Formula & Case & Theory & Remark & Result \\
\hline
pristine W(110) & reaction Hf(NMe2)4 → C8H23HfN4* + H* (by C-H scission; Hf(NMe2)4 = tetrakis(dimethylamido)hafnium) at a full inhibitor layer of 2,2,6,6-tetramethyl-3,5-heptanedione (enol) (bound by Hthd → C11H19O2* + ½ H2; 1.3 per nm²), at a gas pressure of 10 Pa, in a 1.48 nm² simulation cell & transition-state theory on r2SCAN+rVV10 & not checked against measurements; assumes that the H is carried off; other bonds change too; with estimated vibrations & log10 of the net rate per site in s⁻¹ at 150 °C, ignoring competing reactions -7.9; log10 of the net rate per site in s⁻¹ at 250 °C, ignoring competing reactions -7.7; log10 of the net rate per site in s⁻¹ at 350 °C, ignoring competing reactions -7.5 \\
amorphous Ta2O5 surface bearing 4.7 OH groups per nm² & reaction [C4H12NSi]* + Ru(tmm)(CO)3 → [C4H12NSi]Ru(tmm)(CO)2* + CO (Ru(tmm)(CO)3 = tricarbonyl(trimethylenemethane)ruthenium) at a full inhibitor layer of bis(dimethylamino)dimethylsilane (bound by SiMe2(NMe2)2 + H* → SiC4H12N* + C2H7N; 3.1 per nm²), less one molecule per cell,, at a gas pressure of 10 Pa, in a 1.27 nm² simulation cell & transition-state theory on optB88-vdW//r2SCAN+rVV10 & not checked against measurements; an unconfirmed saddle; one patch of a glass that a learned potential made; the slab has a lower form; with estimated vibrations & log10 of the net rate per site in s⁻¹ at 150 °C, ignoring competing reactions -15.8; log10 of the net rate per site in s⁻¹ at 250 °C, ignoring competing reactions -12.9; log10 of the net rate per site in s⁻¹ at 350 °C, ignoring competing reactions -10.9 \\
hydroxylated m-ZrO2(-111) with 4.5 bridging OH/nm² & reaction [C4H8O]H* + Ru(EtCp)2 → [C4H8O]Ru(EtCp)* + EtCpH (Ru(EtCp)2 = bis(ethylcyclopentadienyl)ruthenium) at a full inhibitor layer of butanal (bound by butanal + H* → C4H9O*; 3.0 per nm²), at a gas pressure of 10 Pa, in a 1.33 nm² simulation cell & transition-state theory on HSE06-D3(BJ)//r2SCAN+rVV10 & not checked against measurements; from a constrained structure, not a true saddle; the separated products may be too high; with estimated vibrations & log10 of the net rate per site in s⁻¹ at 150 °C, ignoring competing reactions -20.6; log10 of the net rate per site in s⁻¹ at 250 °C, ignoring competing reactions -17.0; log10 of the net rate per site in s⁻¹ at 350 °C, ignoring competing reactions -14.6 \\
amorphous InGaZnO4 surface bearing 6.9 OH groups per nm² & reaction [C4H9S]* + HfCl4 → Cl* + [C4H9S]HfCl3 at a full inhibitor layer of butanethiol (bound by BuSH + OH* → C4H9S* + H2O; 5.2 per nm²), less one molecule per cell,, at a gas pressure of 10 Pa, in a 1.16 nm² simulation cell & transition-state theory on optB88-vdW//r2SCAN+rVV10 & not checked against measurements; from a constrained structure, not a true saddle; in the adsorbed product the ligand only bridges to the surface; one patch of a glass that a learned potential made; the products lie above the transition state; the slab has a lower form; the top may be a constrained point on the way into the layer; with estimated vibrations & log10 of the net rate per site in s⁻¹ at 150 °C, ignoring competing reactions -2.8; log10 of the net rate per site in s⁻¹ at 250 °C, ignoring competing reactions -1.0; log10 of the net rate per site in s⁻¹ at 350 °C, ignoring competing reactions 0.1 \\
bare Ru(0001) & reaction [C2H3O2]* + Hf(NMe2)4 → NMe2* + [C2H3O2]Hf(NMe2)3* (Hf(NMe2)4 = tetrakis(dimethylamido)hafnium) at a full inhibitor layer of acetic acid (bound by AcOH → C2H3O2* + ½ H2; 7.6 per nm²), less one molecule per cell,, 1.57 nm² cell, gas at 10 Pa & transition-state theory on optB88-vdW//r2SCAN+rVV10 & not checked against measurements; a product has no bond to the surface, and might desorb; with estimated vibrations & log10 of the net rate per site in s⁻¹ at 150 °C, ignoring competing reactions -23.4; log10 of the net rate per site in s⁻¹ at 250 °C, ignoring competing reactions -20.2; log10 of the net rate per site in s⁻¹ at 350 °C, ignoring competing reactions -18.0 \\
amorphous TiO2 surface bearing 4.1 OH groups per nm² & reaction [C2H3O2]* + MoCl5 → Cl* + [C2H3O2]MoCl4* at a full inhibitor layer of acetic acid (bound by AcOH + OH* → C2H3O2* + H2O; 4.1 per nm²), less one molecule per cell,, at a gas pressure of 10 Pa, in a 1.46 nm² simulation cell & transition-state theory on rev-vdW-DF2//r2SCAN+rVV10 & not checked against measurements; an unconfirmed saddle; one patch of a glass that a learned potential made; other bonds change too; the product can fall back, so it assumes a further step that takes 1 s; with estimated vibrations & log10 of the net rate per site in s⁻¹ at 250 °C, ignoring competing reactions -9.8; log10 of the net rate per site in s⁻¹ at 400 °C, ignoring competing reactions -10.7; log10 of the net rate per site in s⁻¹ at 550 °C, ignoring competing reactions -11.3 \\
a-Si3N4 surface bearing 4.3 NH2 groups and 4.3 NH groups per nm² & reaction [C2H3O2]* + WF6 → F* + [C2H3O2]WF5 at a full inhibitor layer of acetic acid (bound by AcOH + NH2* → C2H3O2* + NH3; 4.3 per nm²), at a gas pressure of 10 Pa, in a 1.16 nm² simulation cell & transition-state theory on rev-vdW-DF2//r2SCAN+rVV10 & not checked against measurements; a higher saddle may lie on the way; from a constrained structure, not a true saddle; its edge-sharing tetrahedra may be unusually reactive; one patch of a glass that a learned potential made; the by-product is still bonded; the slab has a lower form; with estimated vibrations & log10 of the net rate per site in s⁻¹ at 250 °C, ignoring competing reactions -10.4; log10 of the net rate per site in s⁻¹ at 400 °C, ignoring competing reactions -8.1; log10 of the net rate per site in s⁻¹ at 550 °C, ignoring competing reactions -6.7 \\
amorphous HfO2 with 6.7 OH per nm² & reaction C6H6N* + H2 → aniline + H* at a full inhibitor layer of aniline (bound by aniline + OH* → C6H6N* + H2O; 4.2 per nm²), 1.19 nm² cell, gas at 10 Pa & transition-state theory on optB88-vdW//r2SCAN+rVV10 & r2SCAN+rVV10 missed its lab check on layers' densities and losses; a lower path may exist; one patch of a glass that a learned potential made; the loss may only thin the layer & log10 of the net rate per site in s⁻¹ at 150 °C, ignoring competing reactions -12.5; log10 of the net rate per site in s⁻¹ at 250 °C, ignoring competing reactions -8.7; log10 of the net rate per site in s⁻¹ at 350 °C, ignoring competing reactions -6.5; log10 of the net rate per site in s⁻¹ at 450 °C, ignoring competing reactions -5.1 \\
amorphous SiO2 surface bearing 4.1 OH groups per nm² & reaction O-H* + Hf(NO3)4 → O-Hf(NO3)3* + HNO3 at a full inhibitor layer of (dimethylamino)trimethylsilane (bound by SiMe3(NMe2) + H* → SiC3H9* + C2H7N; 2.8 per nm²), at a gas pressure of 10 Pa, in a 1.45 nm² simulation cell & transition-state theory on optB88-vdW//r2SCAN+rVV10 & not checked against measurements; one patch of a glass that a learned potential made; the slab has a lower form; with estimated vibrations & log10 of the net rate per site in s⁻¹ at 150 °C, ignoring competing reactions -19.6; log10 of the net rate per site in s⁻¹ at 250 °C, ignoring competing reactions -16.3; log10 of the net rate per site in s⁻¹ at 350 °C, ignoring competing reactions -14.0 \\
pristine Co(0001) & reaction Ru(tmm)(CO)3 → Ru(tmm)(CO)2* + CO* (Ru(tmm)(CO)3 = tricarbonyl(trimethylenemethane)ruthenium) at a full inhibitor layer of (dimethylamino)trimethylsilane (bound by SiMe3(NMe2) → SiC5H14N* + ½ H2; 2.0 per nm²), at a gas pressure of 10 Pa, in a 1.47 nm² simulation cell & transition-state theory on r2SCAN+rVV10 & not checked against measurements; from a constrained structure, not a true saddle; the inhibitors move aside, over an unknown barrier; the top may be a constrained point on the way into the layer; with estimated vibrations & log10 of the net rate per site in s⁻¹ at 150 °C, ignoring competing reactions 1.4; log10 of the net rate per site in s⁻¹ at 250 °C, ignoring competing reactions 0.7; log10 of the net rate per site in s⁻¹ at 350 °C, ignoring competing reactions 0.0 \\
amorphous Al2O3 surface bearing 7.2 OH groups per nm² & reaction [C4H12NSi]* + Mo(PhEt)2 → [C4H12NSi]Mo(PhEt)* + PhEt (Mo(PhEt)2 = bis(ethylbenzene)molybdenum) at a full inhibitor layer of bis(dimethylamino)dimethylsilane (bound by SiMe2(NMe2)2 + H* → SiC4H12N* + C2H7N; 1.8 per nm²), at a gas pressure of 10 Pa, in a 1.11 nm² simulation cell & transition-state theory on rev-vdW-DF2//r2SCAN+rVV10 & not checked against measurements; crowded by its periodic images; from a constrained structure, not a true saddle; one patch of a glass that a learned potential made; the slab has a lower form; with estimated vibrations & log10 of the net rate per site in s⁻¹ at 150 °C, ignoring competing reactions -22.7; log10 of the net rate per site in s⁻¹ at 250 °C, ignoring competing reactions -18.1; log10 of the net rate per site in s⁻¹ at 350 °C, ignoring competing reactions -15.0 \\
bare cubic TaN(100), distorted & reaction Hf(MeCp)2Me(OMe) → Hf(MeCp)2(OMe)* + Me* (Hf(MeCp)2Me(OMe) = methoxo(methyl)bis(methylcyclopentadienyl)hafnium), at a gas pressure of 10 Pa, in a 1.54 nm² simulation cell & transition-state theory on optB88-vdW//r2SCAN+rVV10 & r2SCAN+rVV10 missed its lab check on sticking probabilities; a structure isn't fully relaxed; its electronic state is in doubt; no saddle was found; the ideal slab's distortion is peculiar to this cell; the product can fall back, so it assumes a further step that takes 1 s & log10 of the net rate per site in s⁻¹ at 150 °C, ignoring competing reactions 4.1; log10 of the net rate per site in s⁻¹ at 250 °C, ignoring competing reactions 4.0; log10 of the net rate per site in s⁻¹ at 350 °C, ignoring competing reactions 1.5; log10 of the net rate per site in s⁻¹ at 450 °C, ignoring competing reactions -1.1 \\
H-terminated 4H-SiC(0001) (one H per surface Si atom) & reaction Si-H* + HfCl4 → Si-HfCl3* + HCl, at a gas pressure of 10 Pa, in a 0.98 nm² simulation cell & transition-state theory on HSE06-D3(BJ)//r2SCAN+rVV10 & r2SCAN+rVV10 missed its lab check on sticking probabilities; on the hexagonally stacked one of this polytype's two terraces; with estimated vibrations & log10 of the net rate per site in s⁻¹ at 150 °C, ignoring competing reactions -25.9; log10 of the net rate per site in s⁻¹ at 250 °C, ignoring competing reactions -21.1; log10 of the net rate per site in s⁻¹ at 350 °C, ignoring competing reactions -17.7; log10 of the net rate per site in s⁻¹ at 450 °C, ignoring competing reactions -15.3 \\
clean TiN(100) & reaction MoOF4 → MoOF3* + F* at a full inhibitor layer of acetylacetone (enol) (bound by Hacac → C5H7O2* + ½ H2; 3.4 per nm²), less one molecule per cell,, at a gas pressure of 10 Pa, in a 1.78 nm² simulation cell & transition-state theory on rev-vdW-DF2//r2SCAN+rVV10 & not checked against measurements; its electronic state is in doubt; with estimated vibrations & log10 of the net rate per site in s⁻¹ at 250 °C, ignoring competing reactions 4.2; log10 of the net rate per site in s⁻¹ at 400 °C, ignoring competing reactions 4.2; log10 of the net rate per site in s⁻¹ at 550 °C, ignoring competing reactions 4.1 \\
W native oxide, modeled as a-WO3 with 4.1 OH/nm² & reaction O-H* + Ru(EtCp)2 → O-Ru(EtCp)* + EtCpH (Ru(EtCp)2 = bis(ethylcyclopentadienyl)ruthenium) at a full inhibitor layer of bis(dimethylamino)dimethylsilane (bound by SiMe2(NMe2)2 + 2 H* → SiC4H13N* + C2H7N; 2.0 per nm²), less one molecule per cell,, at a gas pressure of 10 Pa, in a 1.46 nm² simulation cell & transition-state theory on r2SCAN+rVV10 & not checked against measurements; from a constrained structure, not a true saddle; one patch of a glass that a learned potential made; with estimated vibrations & log10 of the net rate per site in s⁻¹ at 150 °C, ignoring competing reactions -11.3; log10 of the net rate per site in s⁻¹ at 250 °C, ignoring competing reactions -9.4; log10 of the net rate per site in s⁻¹ at 350 °C, ignoring competing reactions -8.1 \\
pristine Cu(111) & reaction Hf(NMe2)4 → C8H23HfN4* + H* (by C-H scission; Hf(NMe2)4 = tetrakis(dimethylamido)hafnium) at a full inhibitor layer of methanethiol (bound by MeSH → CH3S* + ½ H2; 6.1 per nm²), at a gas pressure of 10 Pa, in a 1.48 nm² simulation cell & transition-state theory on rev-vdW-DF2//r2SCAN+rVV10 & not checked against measurements; an unconfirmed saddle; assumes that the H is carried off; other bonds change too; the inhibitors move aside, over an unknown barrier; with estimated vibrations & log10 of the net rate per site in s⁻¹ at 150 °C, ignoring competing reactions -22.5; log10 of the net rate per site in s⁻¹ at 250 °C, ignoring competing reactions -19.3; log10 of the net rate per site in s⁻¹ at 350 °C, ignoring competing reactions -17.0 \\